- La$_{2}$AgSn$_{2}$ [P4/mbm]: GGA-PBEsol (remark: without LO-TO splitting) highest zone-center phonon frequency 170 cm⁻¹
- Sc2Ir3Zn [P-3m1]: PET-OMat-S (machine-learned potential) (remark: without LO-TO splitting) highest zone-center phonon frequency 269 cm⁻¹
- Au$_{2}$Sn$_{3}$ [P6$_{3}$/mmc]: PET-MAD-S 1.6 (machine-learned potential) (remark: without LO-TO splitting) highest zone-center phonon frequency 139 cm⁻¹
- Cs$_{2}$PoAt$_{6}$ [Fm$\bar{3}$m]: GGA-PBEsol (remark: without LO-TO splitting) highest zone-center phonon frequency 121 cm⁻¹
- Ca2CdAsSb [Cmc21]: PET-MAD-S 1.6 (machine-learned potential) (remark: without LO-TO splitting) highest zone-center phonon frequency 225 cm⁻¹
- FeNi$_{6}$ [I4/mmm]: EAM (force field) (remark: without LO-TO splitting) highest zone-center phonon frequency 448 cm⁻¹
- Ba$_{2}$Au$_{5}$Ga [I4mm]: GGA-PBEsol (remark: without LO-TO splitting) highest zone-center phonon frequency 187 cm⁻¹
- Y2RhNiAl [Imm2]: PET-OMat-S (machine-learned potential) (remark: without LO-TO splitting) highest zone-center phonon frequency 307 cm⁻¹
- AuCrTe$_{2}$ [R$\bar{3}$m]: PET-OMat-S (machine-learned potential) (remark: without LO-TO splitting) highest zone-center phonon frequency 240 cm⁻¹
- BaSc$_{2}$S$_{3}$ [P$\bar{3}$m1]: GGA-PBEsol (remark: without LO-TO splitting) highest zone-center phonon frequency 313 cm⁻¹
- Zr$_{2}$TiVC$_{4}$ [R3m]: GGA-PBEsol (remark: without LO-TO splitting) highest zone-center phonon frequency 698 cm⁻¹
- Sr$_{2}$HfPbO$_{6}$ [P2$_{1}$/c]: GGA-PBEsol (remark: without LO-TO splitting) highest zone-center phonon frequency 704 cm⁻¹